the reaction SiCl3I* → SiCl3* + I* on Si-terminated NbSi2(10-12) by harmonic transition-state theory on rev-vdW-DF2 (remark: this method missed its lab check on barriers) → lg(k_fwd/s⁻¹) at 200 °C 10.3, lg(k_fwd/s⁻¹) at 300 °C 10.7, lg(k_fwd/s⁻¹) at 400 °C 11.0, log10(k_rev/s⁻¹) at 300 °C, per site at unit coverages -1.8, log10 of the reactive uptake coefficient per gas-surface collision at T = 300 °C -1.3
*(CH3)3CNH → *(CH3)3CN + *H over Mo(321) by harmonic transition-state theory on rev-vdW-DF2 (remark: this method missed its lab check on barriers) → lg(k_fwd/s⁻¹) at 200 °C 5.6, lg(k_fwd/s⁻¹) at 300 °C 6.9, lg(k_fwd/s⁻¹) at 400 °C 7.9, log10(k_rev/s⁻¹) at 300 °C, per site at unit coverages 0.7
the reaction SiICH2CHCH2* → CH2CHCH2* + SiI* on Si-terminated NiSi2(111) by harmonic transition-state theory on optB88-vdW//rev-vdW-DF2 (remark: the same calculation in rev-vdW-DF2 missed its lab check on barriers; no saddle, as the path falls straight to the products) → lg(k_fwd/s⁻¹) at 200 °C 7.2, lg(k_fwd/s⁻¹) at 300 °C 8.4, lg(k_fwd/s⁻¹) at 400 °C 9.3, log10(k_rev/s⁻¹) at 300 °C, per site at unit coverages 10.8
elementary step CH3CC* → CH2CC* + H* on β-Mo2N(001) (Mo/N termination) by harmonic transition-state theory on RPBE//rev-vdW-DF2 → lg(k_fwd/s⁻¹) at 200 °C 6.9, lg(k_fwd/s⁻¹) at 300 °C 7.8, lg(k_fwd/s⁻¹) at 400 °C 8.4
*BHOCH(CH2N(CH3)2)(CH3) → *BOCH(CH2N(CH3)2)(CH3) + *H over Cu(111) by harmonic transition-state theory on rev-vdW-DF2 (remark: this method missed its lab check on barriers) → lg(k_fwd/s⁻¹) at 200 °C 9.7, lg(k_fwd/s⁻¹) at 300 °C 10.3, lg(k_fwd/s⁻¹) at 400 °C 10.8, log10(k_rev/s⁻¹) at 300 °C, per site at unit coverages 10.2
the reaction N2H4* + O* → NH2NH* + OH* on Ru(10-11) by harmonic transition-state theory on rev-vdW-DF2 (remark: this method missed its lab check on barriers; the barrier may be too low, as DFT didn't follow the whole path) → log10 of the forward rate constant in s⁻¹ at 200 °C, per site at unit coverages 7.8, log10 of the forward rate constant in s⁻¹ at 300 °C, per site at unit coverages 8.6, log10 of the forward rate constant in s⁻¹ at 400 °C, per site at unit coverages 9.2, log10(k_rev/s⁻¹) at 300 °C, per site at unit coverages 6.0
breakdown of CH3NH2 already adsorbed on rhodium (111) into CH3* and NH2* by harmonic transition-state theory on RPBE//rev-vdW-DF2 → lg(k_fwd/s⁻¹) at 200 °C -9.1, lg(k_fwd/s⁻¹) at 300 °C -5.2, lg(k_fwd/s⁻¹) at 400 °C -2.5, log10(k_rev/s⁻¹) at 300 °C, per site at unit coverages -2.1, log10 of the reactive uptake coefficient per gas-surface collision at T = 300 °C -17.3
reaction cyclo[CH(SiH)CHCHCHCH]* → cyclo[CH(Si)CHCHCHCH]* + H* on Si-terminated C49-TiSi2(021) (axes a < c < b) by harmonic transition-state theory on r²SCAN+rVV10//rev-vdW-DF2 (remark: the same calculation in rev-vdW-DF2 missed its lab check on barriers) → lg(k_fwd/s⁻¹) at 200 °C 6.3, lg(k_fwd/s⁻¹) at 300 °C 7.9, lg(k_fwd/s⁻¹) at 400 °C 9.0, log10(k_rev/s⁻¹) at 300 °C, per site at unit coverages 5.9
CH3OH* + F* → CH3O* + HF* step on the (111) surface of Ir by harmonic transition-state theory on optB88-vdW//rev-vdW-DF2 (remark: the same calculation in rev-vdW-DF2 missed its lab check on barriers; a lower minimum lies just before the saddle) → log10 of the forward rate constant in s⁻¹ at 200 °C, per site at unit coverages 12.1, log10 of the forward rate constant in s⁻¹ at 300 °C, per site at unit coverages 12.4, log10 of the forward rate constant in s⁻¹ at 400 °C, per site at unit coverages 12.7
CH3CHCH_ads → CH3CHC_ads + H_ads on aluminum-terminated Al3Ti(110) by harmonic transition-state theory on optB88-vdW//rev-vdW-DF2 (remark: the same calculation in rev-vdW-DF2 missed its lab check on barriers) → lg(k_fwd/s⁻¹) at 200 °C 10.1, lg(k_fwd/s⁻¹) at 300 °C 10.6, lg(k_fwd/s⁻¹) at 400 °C 11.0, log10(k_rev/s⁻¹) at 300 °C, per site at unit coverages 10.3
SiH3SiH2SiH2* → SiH2SiH2* + SiH3* on Si-terminated tetragonal MoSi2(112) by harmonic transition-state theory on r²SCAN+rVV10//rev-vdW-DF2 (remark: the same calculation in rev-vdW-DF2 missed its lab check on barriers) → lg(k_fwd/s⁻¹) at 200 °C 3.2, lg(k_fwd/s⁻¹) at 300 °C 4.8, lg(k_fwd/s⁻¹) at 400 °C 5.9, log10(k_rev/s⁻¹) at 300 °C, per site at unit coverages -3.2
breakdown of CH2NC already adsorbed on Ni/Si-terminated NiSi(111) into CH2* and CN* by harmonic transition-state theory on r²SCAN+rVV10//rev-vdW-DF2 (remark: the same calculation in rev-vdW-DF2 missed its lab check on barriers; the surface itself rearranges) → lg(k_fwd/s⁻¹) at 200 °C -1.6, lg(k_fwd/s⁻¹) at 300 °C 1.1, lg(k_fwd/s⁻¹) at 400 °C 3.1, log10(k_rev/s⁻¹) at 300 °C, per site at unit coverages -2.5